HSEsol predicts that a two-dimensional crystal of SnPtS4 has a theoretical smallest direct gap of 2.659 eV.